First-principles data

With DFT (PBEsol), we obtain for LiBaYICl5 in P1, No. 1 a formation energy from the elements of -2.2 eV/atom.
Calculations on Sr2CdAg4Ga3 in P-4m2, No. 115 with DFT (r2SCAN) yield a formation energy from the elements of -0.3 eV/atom.
With hybrid DFT (HSE06), we obtain for MoNi3 in Pmmm a formation energy from the elements of 0.2 eV/atom.
With hybrid DFT (HSE06), we obtain for FeNiCu2 in P4mm, No. 99 (remark: doubtful: it includes the strain energy of another functional's geometry) a formation energy from the elements of 0.0 eV/atom.
Calculations on BaSrMnO4 in I4mm, No. 107 with vdW-DF (remark: doubtful: it includes the strain energy of another functional's geometry) yield a formation energy from the elements of -2.8 eV/atom.
Calculations on ordered Ga0.875Al0.125Te0.375Se0.625 in P3m1, No. 156 with MACE-MPA-0+D3(BJ) (machine-learned potential) yield a formation energy from the elements of -0.5 eV/atom.
Calculations on NbMo3 in Immm, No. 71 with RPA@r2SCAN yield a formation energy from the elements of -0.1 eV/atom.
With DFT (PBEsol), we obtain for In3AsS3 in Cm, No. 8 a formation energy from the elements of -0.4 eV/atom.
With LAK, we obtain for CrMo2SiN2 in P4mm (remark: doubtful: it includes the strain energy of another functional's geometry) a formation energy from the elements of -0.1 eV/atom.
With DFT (PBEsol), we obtain for ScAu4As2 in P4_2/mnm, No. 136 a formation energy from the elements of -0.2 eV/atom.
With DFT (PBEsol), we obtain for MgYAu2 in Amm2, No. 38 a formation energy from the elements of -0.7 eV/atom.
With r2SCAN+D3(BJ), we obtain for ordered GaSe0.75S0.25 in Cm, No. 8 (Cm chemical order, 50% hetero-pairs) a formation energy from the elements of -0.7 eV/atom.
Calculations on CsNaTlPO4 in I-4 with MACE-MPA-0 (machine-learned potential) yield a formation energy from the elements of -2.0 eV/atom.
With hybrid DFT (HSE06), we obtain for Ta5CoSi2 in P-4m2, No. 115 a formation energy from the elements of -0.2 eV/atom.
Calculations on Y5AsSe4 in Immm, No. 71 with DFT (r2SCAN) yield a formation energy from the elements of -2.0 eV/atom.
With DFT (LDA), we obtain for BeCd6Te7 in R3, No. 146 (remark: doubtful: it includes the strain energy of another functional's geometry) a formation energy from the elements of -0.3 eV/atom.